Relaxed structures from a DFT study of Fe on Al's site in GaAl3P4 (P-43m)

They can include metastable forms and reference structures, such as a clean host or a free molecule. Learned potentials proposed many of the starting structures, and made any amorphous part.

A periodic cell (Al17FeGa6P24, charge -1, atomic moments summing to 3.4 μB), relaxed in r2SCAN:
48
Lattice="-5.4726 -5.4726 5.4726 -5.4726 5.4726 5.4726 -5.4726 0 -10.9453" pbc="T T T"
Al -8.197 0.003 -8.191
P -6.819 1.37 -6.862
Al -8.234 -2.758 -5.453
Ga -5.506 -0.002 -5.481
Al -8.187 2.714 -5.491
P -9.603 -4.103 -4.083
P -12.289 -1.374 -4.088
P -6.858 -1.376 -4.093
P -9.573 1.372 -4.107
P -4.107 1.365 -4.108
Fe -10.947 -2.737 -2.735
Al -5.486 -2.736 -2.734
Al -8.228 -0.007 -2.719
Al -2.738 0.01 -2.736
Al -10.948 2.731 -2.736
P -6.851 -4.106 -1.367
P -15.034 -1.376 -1.38
P -9.603 -1.374 -1.385
P -4.106 -1.37 -1.373
P -12.321 1.372 -1.364
P -6.841 1.374 -1.367
P -9.579 4.1 -1.367
Al -8.235 -2.72 -0.018
Ga -16.388 -0.002 0.005
Ga -10.932 -0.008 -0.009
Ga -5.473 0.001 0.002
Al -8.213 2.741 0.001
P -12.315 -1.372 1.369
P -6.848 -1.37 1.368
P -9.578 1.378 1.377
P -4.098 1.367 1.369
P -6.842 4.104 1.374
Al -10.945 -2.735 2.731
Al -5.476 -2.736 2.741
Al -13.698 0.003 2.718
Al -8.211 0.006 2.736
Al -5.463 2.737 2.736
P -6.842 -4.106 4.108
P -9.572 -1.372 4.104
P -4.105 -1.375 4.104
P -6.842 1.377 4.096
Al -8.186 -2.719 5.492
Ga -10.947 0.001 5.469
Ga -5.486 -0.009 5.48
Al -8.208 2.74 5.472
P -9.58 1.374 6.838
P -6.842 4.101 6.839
Al -8.192 -0.007 8.191

A periodic cell (Al17FeGa6P24, charge +1), relaxed in r2SCAN:
48
Lattice="-5.4726 -5.4726 5.4726 -5.4726 5.4726 5.4726 -5.4726 0 -10.9453" pbc="T T T"
P -6.753 1.47 -6.932
Al -8.228 -2.698 -5.466
Ga -10.917 -0.012 -5.466
Ga -5.435 0.02 -5.494
Al -8.193 2.773 -5.477
P -6.834 -1.35 -4.128
P -9.566 1.377 -4.12
P -9.676 -3.998 -4.006
P -12.216 -1.46 -4.003
Al -8.22 -0.01 -2.774
Fe -10.95 -2.728 -2.733
Al -13.671 -0.01 -2.699
Al -2.736 -0.001 -2.738
Al -10.949 2.74 -2.736
Al -5.486 2.732 -2.714
P -9.677 -1.462 -1.469
P -4.101 -1.377 -1.379
P -6.867 1.342 -1.369
P -12.331 1.381 -1.35
P -9.572 4.096 -1.37
P -15.058 -1.351 -1.343
Al -8.222 -2.768 -0.019
Ga -10.977 -0.012 -0.011
Ga -5.476 -0.015 -0.009
Ga -0.04 0.021 0.018
Al -8.205 2.726 0.005
P -6.859 -1.38 1.345
P -9.584 -4.093 1.376
P -1.377 -1.375 1.369
P -12.329 -1.348 1.388
P -9.571 1.339 1.351
P -4.12 1.37 1.372
P -6.843 4.096 1.377
Al -5.463 -2.741 2.713
Al -8.211 -0.022 2.736
Al -2.718 0.027 2.704
Al -10.938 2.731 2.714
Al -13.703 0.028 2.769
Al -5.482 2.733 2.759
P -6.838 -4.092 4.097
P -9.562 -1.382 4.125
P -4.093 -1.35 4.086
P -6.848 1.339 4.12
P -12.3 1.37 4.102
Al -8.198 -2.766 5.492
Ga -10.941 -0.014 5.479
Al -8.215 2.725 5.466
P -9.553 1.343 6.842

A periodic cell (Al17FeGa6P24, charge +1, atomic moments summing to 2 μB), relaxed in r2SCAN with forces of up to 0.25 eV/Å left:
48
Lattice="-5.4726 -5.4726 5.4726 -5.4726 5.4726 5.4726 -5.4726 0 -10.9453" pbc="T T T"
P -6.854 -1.357 -9.559
P -6.839 1.469 -6.917
P -9.576 -1.369 -6.838
P -9.617 4.13 -6.797
Al -8.182 -2.712 -5.482
Ga -5.431 0.051 -5.522
Al -8.237 2.765 -5.463
Ga -10.986 -5.422 -5.427
Ga -10.934 -0.044 -5.434
P -6.806 -1.343 -4.15
P -9.58 1.363 -4.106
P -9.578 -4.012 -4.02
P -12.291 -1.442 -3.972
Al -8.182 -0.003 -2.788
Fe -10.949 -2.765 -2.743
Al -13.718 0.004 -2.687
Al -2.735 0.002 -2.736
Al -10.947 2.743 -2.737
Al -5.47 2.729 -2.726
P -9.616 -1.452 -1.493
P -4.096 -1.376 -1.378
P -12.313 1.366 -1.367
P -6.853 1.352 -1.377
P -9.565 4.113 -1.388
Al -8.194 -2.773 -0.031
Ga -10.96 -0.044 -0.04
Ga -5.48 -0.014 -0.011
Al -8.205 2.735 -0.009
P -6.861 -1.376 1.345
P -9.565 1.332 1.331
P -9.567 -4.086 1.364
P -12.313 -1.371 1.369
P -4.149 1.371 1.382
P -6.848 4.097 1.377
Al -5.479 -2.737 2.725
Al -8.212 -0.017 2.736
Al -2.764 0.018 2.717
Al -10.917 2.735 2.697
Al -13.65 0.012 2.755
Al -5.504 2.735 2.776
P -6.851 -4.081 4.112
P -9.562 -1.379 4.126
P -6.856 1.33 4.143
P -12.273 1.372 4.09
Al -8.227 -2.769 5.505
Ga -10.94 -0.012 5.481
Al -8.215 2.735 5.482
P -9.573 1.359 6.849

A periodic cell (Al17FeGa6P24, charge +1, atomic moments summing to 3.5 μB), relaxed in r2SCAN with forces of up to 0.14 eV/Å left:
48
Lattice="-5.4726 -5.4726 5.4726 -5.4726 5.4726 5.4726 -5.4726 0 -10.9453" pbc="T T T"
P -6.841 -1.356 -9.57
P -9.542 -1.354 -6.86
P -6.834 1.462 -6.843
Al -8.169 -2.716 -5.508
Ga -10.919 -0.029 -5.478
Ga -5.426 0.032 -5.476
Al -8.251 2.766 -5.436
P -9.59 -4.016 -4.097
P -12.306 -1.449 -4.095
P -6.819 -1.358 -4.131
P -9.589 1.349 -4.092
Al -8.213 -0.035 -2.762
Fe -10.948 -2.74 -2.736
Al -13.685 -0.033 -2.713
Al -2.737 -0.01 -2.736
Al -10.948 2.742 -2.735
Al -5.501 2.73 -2.726
P -6.816 -4.091 -1.359
P -9.598 -1.451 -1.37
P -4.097 -1.375 -1.366
P -12.306 1.348 -1.38
P -6.869 1.339 -1.374
P -9.576 4.116 -1.379
Al -8.177 -2.76 0.029
Ga -10.97 -0.026 0.005
Ga -5.482 -0.014 -0.005
Al -8.21 2.734 -0.009
P -9.574 -4.088 1.389
P -12.347 -1.351 1.392
P -6.835 -1.373 1.378
P -9.568 1.349 1.35
P -4.132 1.378 1.36
P -6.849 4.098 1.367
Al -5.448 -2.739 2.725
Al -8.211 -0.011 2.737
Al -2.729 0.047 2.699
Al -10.925 2.735 2.724
Al -5.495 2.732 2.75
Al -13.686 0.047 2.769
P -6.847 -4.085 4.084
P -9.587 -1.376 4.094
P -6.851 1.345 4.126
P -4.133 4.114 4.128
Al -8.244 -2.76 5.445
Ga -5.516 -5.439 5.47
Ga -10.937 -0.014 5.475
Al -8.21 2.733 5.481
P -9.555 1.343 6.847

A periodic cell (Al17FeGa6P24, charge +3, atomic moments summing to 2.1 μB), relaxed in r2SCAN:
48
Lattice="-5.4726 -5.4726 5.4726 -5.4726 5.4726 5.4726 -5.4726 0 -10.9453" pbc="T T T"
P -6.769 1.449 -6.911
Al -8.203 -2.668 -5.492
Ga -10.889 0.027 -5.507
Ga -5.38 -0.012 -5.458
Al -8.216 2.803 -5.455
P -6.832 -1.352 -4.126
P -9.564 1.372 -4.121
P -9.669 -4.011 -4.023
P -12.241 -1.439 -4.036
Al -8.187 0.017 -2.792
Fe -10.953 -2.723 -2.728
Al -13.701 0.016 -2.68
Al -2.736 -0.019 -2.738
Al -10.947 2.737 -2.737
Al -5.479 2.729 -2.712
P -9.65 -1.438 -1.435
P -4.095 -1.377 -1.367
P -6.86 1.348 -1.369
P -9.571 4.092 -1.376
P -15.063 -1.351 -1.346
P -12.328 1.378 -1.349
Al -8.181 -2.793 0.009
Ga -11.004 0.023 0.031
Ga -5.481 -0.022 -0.017
Ga -0.097 -0.014 -0.02
Al -8.202 2.717 0.008
P -6.848 -1.377 1.349
P -9.575 -4.089 1.38
P -12.326 -1.347 1.394
P -9.563 1.34 1.363
P -4.138 1.372 1.371
P -6.849 4.097 1.366
Al -5.465 -2.747 2.708
Al -8.21 -0.036 2.734
Al -2.742 0.014 2.67
Al -10.926 2.736 2.722
Al -5.497 2.737 2.749
Al -13.679 0.015 2.804
P -6.846 -4.086 4.095
P -9.57 -1.377 4.121
P -4.1 -1.35 4.084
P -6.855 1.337 4.108
P -12.284 1.373 4.103
Al -8.24 -2.791 5.466
Ga -10.938 -0.021 5.485
Al -8.215 2.715 5.463
P -9.557 1.344 6.838
P -6.851 4.092 6.848

A periodic cell (Al17FeGa6P24, charge -3, atomic moments summing to 2.4 μB), relaxed in r2SCAN:
48
Lattice="-5.4726 -5.4726 5.4726 -5.4726 5.4726 5.4726 -5.4726 0 -10.9453" pbc="T T T"
Al -8.183 0.002 -8.158
P -6.821 1.395 -6.866
P -9.578 -1.379 -6.826
Ga -5.54 -0.003 -5.497
Al -8.197 2.704 -5.499
Al -8.226 -2.768 -5.447
P -9.599 -4.075 -4.077
P -12.277 -1.417 -4.067
P -6.861 -1.38 -4.072
P -9.581 1.36 -4.101
P -4.117 1.36 -4.117
Al -13.636 -0.03 -2.772
Fe -10.951 -2.757 -2.735
Al -5.483 -2.739 -2.714
Al -8.256 -0.03 -2.698
Al -2.736 0.032 -2.738
Al -10.947 2.732 -2.738
P -6.875 -4.101 -1.37
P -9.618 -1.419 -1.407
P -4.101 -1.353 -1.364
P -12.308 1.361 -1.371
P -6.836 1.383 -1.383
P -9.578 4.103 -1.365
Al -8.248 -2.701 -0.015
Ga -16.353 0 0.026
Ga -10.905 -0.042 -0.034
Ga -5.476 0.035 0.013
Al -8.209 2.733 0.001
P -12.318 -1.379 1.355
P -6.85 -1.366 1.378
P -1.373 -1.368 1.368
P -9.59 1.39 1.378
P -4.075 1.37 1.371
P -6.842 4.12 1.361
Al -10.937 -2.729 2.722
Al -5.482 -2.732 2.75
Al -13.713 0 2.687
Al -8.21 0.037 2.734
Al -5.466 2.732 2.715
P -6.831 -4.112 4.117
P -9.567 -1.365 4.093
P -6.833 1.389 4.094
Al -8.173 -2.703 5.489
Ga -10.943 0.037 5.455
Ga -5.513 -0.039 5.506
Al -8.211 2.732 5.473
P -9.582 1.379 6.857
P -9.565 -1.379 9.548

A periodic cell (Al17FeGa6P24, charge -2, atomic moments summing to 2.6 μB), relaxed in r2SCAN with forces of up to 0.14 eV/Å left:
48
Lattice="-5.4726 -5.4726 5.4726 -5.4726 5.4726 5.4726 -5.4726 0 -10.9453" pbc="T T T"
P -6.839 -1.362 -9.575
Al -8.183 0.016 -8.165
P -6.805 1.408 -6.884
P -9.575 -1.374 -6.836
Ga -5.533 0.015 -5.498
Al -8.183 2.695 -5.497
Al -8.236 -2.778 -5.449
P -9.614 -4.063 -4.061
P -12.276 -1.415 -4.059
P -6.859 -1.378 -4.093
P -9.579 1.367 -4.104
P -4.108 1.365 -4.111
Al -13.646 -0.026 -2.767
Fe -10.948 -2.741 -2.736
Al -5.492 -2.736 -2.735
Al -8.248 -0.026 -2.708
Al -2.739 0.016 -2.735
Al -10.947 2.729 -2.737
P -6.856 -4.106 -1.366
P -15.034 -1.378 -1.381
P -9.617 -1.416 -1.414
P -4.108 -1.368 -1.37
P -12.313 1.366 -1.37
P -6.847 1.375 -1.37
P -9.581 4.108 -1.37
Al -8.245 -2.702 -0.026
Ga -16.359 0.016 0.023
Ga -10.913 -0.038 -0.036
Ga -5.476 0.009 0.007
Al -8.219 2.745 -0.003
P -12.318 -1.374 1.365
P -6.847 -1.371 1.376
P -9.584 1.378 1.373
P -4.091 1.366 1.368
P -6.842 4.108 1.372
Al -10.949 -2.735 2.724
Al -5.472 -2.734 2.75
Al -13.711 0.016 2.694
Al -8.21 0.015 2.736
Al -5.458 2.736 2.735
P -6.841 -4.107 4.111
P -9.574 -1.371 4.096
P -6.838 1.379 4.101
Al -8.176 -2.703 5.498
Ga -10.945 0.008 5.464
Ga -5.507 -0.037 5.507
Al -8.202 2.745 5.479
P -9.576 1.375 6.843

A periodic cell (Al17FeGa6P24, atomic moments summing to 4.1 μB), relaxed in r2SCAN:
48
Lattice="-5.4726 -5.4726 5.4726 -5.4726 5.4726 5.4726 -5.4726 0 -10.9453" pbc="T T T"
P -6.827 1.376 -6.85
Al -8.217 -2.734 -5.47
Ga -10.94 -0.004 -5.474
Ga -5.467 -0.006 -5.473
Al -8.204 2.739 -5.475
P -9.597 -4.094 -4.093
P -12.301 -1.379 -4.093
P -6.846 -1.369 -4.103
P -9.575 1.371 -4.107
Fe -10.948 -2.739 -2.734
Al -5.474 -2.736 -2.737
Al -13.678 -0.001 -2.735
Al -8.215 -0.001 -2.739
Al -2.738 0.003 -2.736
Al -10.948 2.735 -2.736
Al -5.476 2.735 -2.734
P -6.84 -4.103 -1.367
P -9.592 -1.38 -1.381
P -4.102 -1.37 -1.371
P -12.32 1.371 -1.364
P -6.845 1.365 -1.368
P -9.574 4.098 -1.37
Al -8.214 -2.737 -0.004
Ga -10.951 -0.004 -0.001
Ga -5.474 -0.005 -0.002
Ga -0.008 -0.005 -0.002
Al -8.208 2.734 0.002
P -9.578 -4.102 1.37
P -12.319 -1.365 1.376
P -6.846 -1.369 1.368
P -9.577 1.368 1.368
P -4.108 1.369 1.368
P -6.845 4.104 1.372
Al -5.474 -2.738 2.733
Al -13.689 0.007 2.741
Al -8.21 0.001 2.736
Al -2.732 0.006 2.732
Al -5.474 2.736 2.738
P -6.844 -4.102 4.103
P -9.574 -1.37 4.103
P -4.102 -1.368 4.097
P -6.844 1.367 4.105
P -4.102 4.103 4.103
Al -8.207 -2.737 5.477
Ga -10.945 -0.005 5.472
Al -8.212 2.734 5.472
P -9.576 1.366 6.841
P -6.846 4.099 6.842

A periodic cell (Al17FeGa6P24, charge +2, atomic moments summing to 1.1 μB), relaxed in r2SCAN with forces of up to 0.13 eV/Å left:
48
Lattice="-5.4726 -5.4726 5.4726 -5.4726 5.4726 5.4726 -5.4726 0 -10.9453" pbc="T T T"
P -6.742 1.452 -6.935
P -9.593 4.118 -6.816
Al -8.217 -2.684 -5.474
Ga -10.904 0.002 -5.488
Ga -5.412 0.01 -5.479
Al -8.202 2.789 -5.471
P -6.828 -1.355 -4.129
P -9.562 1.372 -4.124
P -9.694 -4.012 -3.999
P -12.205 -1.446 -4.004
Al -8.198 0.002 -2.788
Fe -10.954 -2.728 -2.729
Al -13.691 0.001 -2.684
Al -2.737 -0.004 -2.737
Al -10.946 2.739 -2.737
Al -5.481 2.732 -2.708
P -9.688 -1.447 -1.468
P -4.099 -1.373 -1.375
P -6.864 1.343 -1.369
P -9.572 4.092 -1.369
P -12.331 1.378 -1.347
Al -8.206 -2.784 -0.011
Ga -10.989 0.003 0.012
Ga -5.478 -0.016 -0.012
Ga -0.063 0.011 0.003
Al -8.199 2.725 0.009
P -6.86 -1.377 1.34
P -9.581 -4.087 1.38
P -12.327 -1.35 1.393
P -9.565 1.34 1.353
P -4.132 1.375 1.376
P -6.846 4.102 1.374
Al -5.465 -2.743 2.704
Al -8.21 -0.025 2.735
Al -2.734 0.015 2.68
Al -10.926 2.734 2.715
Al -13.688 0.017 2.793
Al -5.497 2.735 2.757
P -6.839 -4.086 4.092
P -9.56 -1.378 4.129
P -4.095 -1.355 4.083
P -6.854 1.339 4.12
P -12.289 1.375 4.098
Al -8.214 -2.784 5.483
Ga -10.941 -0.016 5.481
Al -8.22 2.724 5.464
P -9.554 1.341 6.84
P -6.847 4.093 6.842

A periodic cell (Al17FeGa6P24, charge +2, atomic moments summing to 2.8 μB), relaxed in r2SCAN with forces of up to 0.22 eV/Å left:
48
Lattice="-5.4726 -5.4726 5.4726 -5.4726 5.4726 5.4726 -5.4726 0 -10.9453" pbc="T T T"
P -6.856 -1.362 -9.556
P -6.847 1.479 -6.898
P -9.57 -1.364 -6.843
P -9.617 4.13 -6.796
Al -8.169 -2.698 -5.5
Ga -10.907 -0.023 -5.454
Ga -5.393 0.031 -5.503
Al -8.249 2.781 -5.445
P -6.806 -1.341 -4.153
P -9.579 1.363 -4.099
P -9.573 -3.999 -4.039
P -12.301 -1.444 -4.001
Al -8.174 0.001 -2.794
Fe -10.948 -2.764 -2.74
Al -13.724 0.006 -2.682
Al -2.734 -0.007 -2.736
Al -10.947 2.743 -2.736
Al -5.477 2.726 -2.722
P -9.605 -1.449 -1.46
P -4.096 -1.375 -1.376
P -6.856 1.347 -1.376
P -12.315 1.366 -1.374
P -9.562 4.108 -1.391
Al -8.168 -2.789 -0.009
Ga -10.988 -0.023 -0.02
Ga -5.482 -0.018 -0.013
Ga -0.075 0.029 0.024
Al -8.2 2.73 -0.006
P -9.561 1.331 1.332
P -9.566 -4.082 1.37
P -12.321 -1.365 1.377
P -6.853 -1.373 1.353
P -4.155 1.37 1.382
P -6.847 4.097 1.375
Al -5.472 -2.74 2.72
Al -8.213 -0.022 2.737
Al -2.766 0.018 2.699
Al -10.913 2.737 2.699
Al -13.649 0.015 2.77
Al -5.508 2.734 2.774
P -6.851 -4.076 4.108
P -9.572 -1.376 4.118
P -6.86 1.328 4.142
P -12.266 1.372 4.089
Al -8.254 -2.784 5.483
Ga -10.938 -0.015 5.482
Al -8.22 2.731 5.479
P -9.57 1.354 6.849

A periodic cell (Al35FeGa12P48, charge -1, atomic moments summing to 3.4 μB), relaxed in r2SCAN:
96
Lattice="5.4726 10.9453 5.4726 5.4726 5.4726 -10.9453 -5.4726 10.9453 -5.4726" pbc="T T T"
P 1.348 17.788 -15.039
Al 0.002 13.687 -13.681
P 1.366 15.054 -12.314
P 4.088 17.79 -12.322
Al 2.731 13.682 -10.954
Ga -0.026 16.424 -10.951
Ga 5.463 16.423 -10.953
Al 2.709 19.175 -10.967
Al 2.765 8.229 -10.923
Ga 0.007 10.945 -10.945
Ga 5.45 10.937 -10.939
Al -2.733 13.679 -10.94
Ga 5.467 21.892 -10.946
P 4.133 9.571 -9.563
P 1.375 12.315 -9.573
P -1.369 15.037 -9.564
P 4.102 15.047 -9.579
P 1.371 17.786 -9.579
P 6.839 17.784 -9.573
P 4.101 20.517 -9.579
Al 2.758 5.479 -8.184
Al 0.013 8.204 -8.209
Fe 5.474 8.201 -8.21
Al -2.731 10.937 -8.208
Al 2.756 10.924 -8.228
Al 8.188 10.925 -8.191
Al -0.001 13.67 -8.208
Al 5.472 13.675 -8.21
Al 2.732 16.416 -8.214
Al 5.474 19.16 -8.209
Al 2.738 21.889 -8.211
P 4.126 6.846 -6.852
P 6.814 9.571 -6.856
P 1.379 9.571 -6.843
P -1.371 12.314 -6.843
P 4.101 12.312 -6.844
P 1.367 15.045 -6.843
P 6.842 15.047 -6.841
P 4.105 17.785 -6.847
P 9.574 17.785 -6.84
P 1.368 20.52 -6.843
P 6.847 20.517 -6.84
P 4.105 23.259 -6.844
Ga 0.006 5.474 -5.467
Al -2.733 8.207 -5.474
Al 2.76 8.185 -5.491
Ga -5.445 10.949 -5.467
Ga 0.002 10.939 -5.48
Ga 5.496 10.937 -5.481
Al -2.759 13.657 -5.455
Al 2.739 13.675 -5.478
Al 8.215 13.684 -5.463
Ga -0.007 16.411 -5.473
Ga 5.482 16.422 -5.466
Al 2.739 19.15 -5.476
P 1.376 6.845 -4.099
P -1.364 9.574 -4.108
P 4.103 9.576 -4.108
P 1.369 12.314 -4.103
P 6.844 12.324 -4.094
P -1.378 15.045 -4.105
P 4.104 15.047 -4.105
P 9.581 15.053 -4.105
P 1.37 17.784 -4.108
P 6.859 17.787 -4.099
P 4.108 20.515 -4.106
Al -2.755 10.952 -2.761
Al 0.002 2.732 -2.726
Al -2.735 5.47 -2.734
Al 2.732 5.46 -2.734
Al -0.002 8.207 -2.742
Al 5.472 8.205 -2.746
Al 2.737 10.936 -2.742
Al -0.01 13.677 -2.739
Al 5.477 13.684 -2.731
Al 2.736 16.413 -2.737
Al 0 19.146 -2.739
P 1.368 4.101 -1.364
P 4.1 6.842 -1.374
P -1.372 6.851 -1.38
P 1.366 9.576 -1.371
P 4.097 12.317 -1.373
P 1.366 15.045 -1.371
P 6.84 15.045 -1.363
P -1.376 17.79 -1.375
P 4.104 17.786 -1.374
P 1.372 20.506 -1.383
Al 2.729 8.203 0.001
Ga 5.471 10.946 0
Al 2.733 13.679 0.004
P 1.369 6.84 1.368
P 4.102 9.573 1.365
P 6.844 12.311 1.372
P 4.106 15.045 1.37
P 1.37 17.786 1.369
Al 2.741 10.944 2.742

A periodic cell (Al35FeGa12P48, charge +1, atomic moments summing to 3.6 μB), relaxed in r2SCAN:
96
Lattice="5.4726 10.9453 5.4726 5.4726 5.4726 -10.9453 -5.4726 10.9453 -5.4726" pbc="T T T"
P 1.335 17.788 -15.026
Al 2.734 16.422 -13.669
P 1.371 15.039 -12.311
P 4.092 23.255 -12.318
Al 2.741 8.222 -10.944
Ga -0.001 10.951 -10.942
Al 2.745 13.687 -10.936
Ga 0.018 16.422 -10.947
Al 2.737 19.157 -10.946
P 4.131 9.559 -9.555
P 1.374 12.312 -9.57
P 6.843 12.325 -9.572
P -1.367 15.051 -9.578
P 4.108 15.057 -9.573
P 1.371 17.788 -9.572
P 4.103 20.526 -9.578
Al -0.001 8.218 -8.212
Fe 5.477 8.217 -8.212
Al 8.199 10.945 -8.214
Al 2.748 10.953 -8.202
Al 0.003 13.691 -8.202
Al 5.477 13.697 -8.205
Al 2.74 16.422 -8.202
Al 0.007 19.158 -8.206
Al 5.475 19.161 -8.208
Al 2.735 21.89 -8.21
Al 5.472 24.627 -8.212
P 4.134 6.849 -6.866
P 6.815 9.555 -6.854
P 1.367 9.586 -6.846
P -1.385 12.32 -6.833
P 4.106 12.328 -6.842
P 1.367 15.054 -6.836
P 6.844 15.06 -6.841
P 4.105 17.794 -6.842
P 1.367 20.525 -6.838
P 6.845 20.534 -6.842
P 4.104 23.26 -6.847
Al 2.742 2.743 -5.482
Ga 0.005 5.484 -5.486
Al -2.742 8.213 -5.47
Al 2.754 8.241 -5.485
Ga -0.003 10.957 -5.466
Ga 5.469 10.958 -5.476
Al -2.749 13.707 -5.461
Al 2.737 13.692 -5.467
Al 8.203 13.682 -5.481
Ga 0 16.429 -5.47
Ga 5.472 16.425 -5.472
Ga 10.929 16.421 -5.479
Al 2.737 19.159 -5.471
P 1.38 6.85 -4.119
P -1.371 9.581 -4.104
P 4.113 9.583 -4.101
P 1.372 12.321 -4.103
P 6.845 12.315 -4.108
P 9.574 15.042 -4.112
P -1.369 15.051 -4.098
P 4.106 15.056 -4.102
P 1.368 17.795 -4.099
P 6.843 17.799 -4.107
P 4.098 20.531 -4.1
Al 8.215 16.427 -2.76
Al -0.001 2.746 -2.743
Al -2.731 5.478 -2.74
Al 2.746 5.488 -2.743
Al 0.01 8.224 -2.737
Al 2.743 10.958 -2.735
Al 0.002 13.684 -2.731
Al 5.478 13.69 -2.744
Al 2.736 16.425 -2.735
Al -0.01 19.155 -2.737
Al 2.725 21.899 -2.737
P 1.366 4.113 -1.374
P -1.364 6.844 -1.368
P 4.102 6.85 -1.367
P 1.374 9.585 -1.371
P -1.369 12.317 -1.37
P 4.109 12.328 -1.37
P 1.371 15.053 -1.371
P 6.852 15.058 -1.377
P 4.102 17.8 -1.373
P 1.362 20.522 -1.368
Ga 0.014 5.489 0.001
Al 2.74 8.221 0
Ga 0.004 10.953 0.004
Ga 5.474 10.955 -0.002
Al 2.739 13.69 0
Ga -0.003 16.42 -0.005
P 4.106 9.582 1.368
P 1.373 12.322 1.371
P 6.842 12.327 1.365
P 4.112 15.061 1.361
P 1.367 17.786 1.368
Al 2.738 10.951 2.734
P 4.101 12.326 4.1

A periodic cell (Al35FeGa12P48, charge -2, atomic moments summing to 2.7 μB), relaxed in r2SCAN:
96
Lattice="5.4726 10.9453 5.4726 5.4726 5.4726 -10.9453 -5.4726 10.9453 -5.4726" pbc="T T T"
P 1.338 17.824 -15.005
Al 2.739 10.942 -13.674
Al 0.003 13.696 -13.681
P 1.366 15.061 -12.315
P 4.085 17.785 -12.321
Al 2.723 13.682 -10.96
Ga -0.054 16.444 -10.978
Al 2.702 19.186 -10.977
Al 2.771 8.237 -10.916
Ga 0.011 10.945 -10.945
Ga 5.429 10.908 -10.915
Al -2.732 13.679 -10.939
Ga 5.467 21.894 -10.946
P 1.375 12.314 -9.572
P 6.839 12.303 -9.575
P -1.373 15.04 -9.564
P 4.102 15.042 -9.581
P 1.368 17.784 -9.589
P 6.841 17.776 -9.569
P 4.105 20.516 -9.578
P 6.843 23.257 -9.572
P 4.135 9.536 -9.541
Al 2.772 5.488 -8.165
Al 0.022 8.199 -8.209
Fe 5.471 8.207 -8.211
Al -2.724 10.936 -8.206
Al 2.766 10.907 -8.242
Al 8.178 10.908 -8.176
Al -0.004 13.667 -8.215
Al 5.472 13.667 -8.21
Al 2.724 16.414 -8.224
Al 5.474 19.159 -8.21
Al 2.74 21.89 -8.215
P 4.137 6.879 -6.885
P 6.807 9.536 -6.881
P 4.104 17.777 -6.852
P 1.382 9.566 -6.842
P -1.362 12.311 -6.845
P 4.104 12.304 -6.846
P 1.369 15.04 -6.847
P 6.843 15.042 -6.84
P 9.579 17.779 -6.829
P 1.368 20.518 -6.845
P 6.843 20.514 -6.844
P 4.107 23.258 -6.845
Ga 0.009 5.471 -5.462
Al -2.73 8.206 -5.472
Al 2.768 8.161 -5.5
Ga 0.006 10.929 -5.484
Ga 5.519 10.91 -5.501
Al 2.741 13.663 -5.483
Al 8.225 13.687 -5.458
Ga -0.009 16.401 -5.471
Ga 5.485 16.421 -5.462
Al 2.742 19.147 -5.479
Ga -5.414 10.968 -5.437
Al -2.766 13.634 -5.445
P 1.374 6.84 -4.089
P -1.362 9.57 -4.105
P 4.104 9.569 -4.114
P 1.37 12.309 -4.101
P 6.845 12.322 -4.099
P -1.379 15.042 -4.105
P 4.103 15.039 -4.105
P 9.582 15.059 -4.102
P 1.37 17.782 -4.11
P 6.862 17.779 -4.099
P 4.11 20.511 -4.107
Al 5.472 8.2 -2.752
Al -2.768 10.962 -2.779
Al 0.001 2.726 -2.716
Al 2.724 5.449 -2.727
Al -0.008 8.196 -2.74
Al 2.74 10.923 -2.747
Al -0.016 13.672 -2.74
Al 5.481 13.677 -2.732
Al 2.738 16.41 -2.738
Al 0.007 19.147 -2.732
P 1.367 4.094 -1.356
P -1.373 6.846 -1.372
P 4.101 6.838 -1.375
P 1.365 9.568 -1.371
P 4.093 12.312 -1.376
P 1.367 15.042 -1.372
P 6.836 15.04 -1.362
P -1.374 17.791 -1.378
P 4.105 17.782 -1.373
P 1.38 20.509 -1.382
Al 2.725 8.191 0.004
Ga -0.012 10.948 -0.012
Ga 5.47 10.943 0.001
Al 2.732 13.674 0.006
P 4.103 9.565 1.366
P 6.844 12.308 1.373
P 4.105 15.04 1.372
Al 2.75 10.942 2.75
